TiO2 (P3221); GGA-PBEsol (remark: doubtful: it includes the strain energy of another functional's geometry); ΔE (vs. P3121 phase) -0.04 meV per atom